Calculated properties

According to PBEsol, SrMgAuAg [R3m] has a Debye temperature (elastic) of 201.3 K.

At the r2SCAN level, Y4BiTe3 [Cmmm] shows a Debye temperature (elastic) of 229.8 K.

According to LDA, Cs2ZnSnSe4 [I-42m] has a Debye temperature (elastic) of 173.2 K.

At the MACE-MPA-0 (machine-learned potential) level, Fe2Pd4Ni5 [C2/m] shows a Debye temperature (elastic) of 390.6 K.

According to SevenNet-l3i5+D3(BJ) (machine-learned potential), Y4Hf3O12 [P-1] has a Debye temperature (elastic) of 465.2 K.

At the PBEsol level, Sc2RhPd [Immm] shows a Debye temperature (elastic) of 286.9 K.

At the PET-OMat-S (machine-learned potential) level, In2AsSb [Pmc21] shows a Debye temperature (elastic) of 210.3 K.

At the PBEsol level, CrIr2 [Cmcm] shows a Debye temperature (elastic) of 471.9 K.

At the EAM (force field) level, Ta3AgAu [I4mm] (remark: doubtful: it relaxed to a cell whose proportions differ from the given one's by over 8%) shows a Debye temperature (elastic) of 217.5 K.

According to PET-OMat-S (machine-learned potential), HfTi4MoSi4 [P4/m] has a Debye temperature (elastic) of 538.2 K.

At the PBEsol level, HfPTe [Immm] shows a Debye temperature (elastic) of 297.4 K.

At the SevenNet-l3i5 (machine-learned potential) level, In6P5As [C2] shows a Debye temperature (elastic) of 292.6 K.

At the r2SCAN level, Mg2SeS [Fmm2] shows a Debye temperature (elastic) of 219.7 K.

According to PET-OMAD-S (machine-learned potential), In3Ga2PSb4 [Imm2] has a Debye temperature (elastic) of 215.5 K.

At the PBEsol level, Ir2Sn3 [C2/c] shows a Debye temperature (elastic) of 210.4 K.

According to PBEsol, SrLa2ZrO6 [R3] has a Debye temperature (elastic) of 378.4 K.

At the MACE-MPA-0 (machine-learned potential) level, Ni2CuSn [Pmmm] shows a Debye temperature (elastic) of 362.2 K.

At the PBEsol level, BeZnS2 [I-42d] shows a Debye temperature (elastic) of 480.9 K.

According to rigid-ion Morse (force field), BaSrZn2O4 [Amm2] has a Debye temperature (elastic) of 348.0 K.

According to PBEsol, Sn2Si5 [C2/m] has a Debye temperature (elastic) of 397.1 K.

At the HSE06 level, MgZn2V2O8 [C2/m] shows a Debye temperature (elastic) of 533.6 K.

At the PET-OMat-S (machine-learned potential) level, Ni3Cd4 [I4/mmm] shows a Debye temperature (elastic) of 220.1 K.

At the r2SCAN level, Zr4Ru [P-1] shows a Debye temperature (elastic) of 309.6 K.

According to PBEsol, Ba3Hg2P4 [C2/m] has a Debye temperature (elastic) of 232.0 K.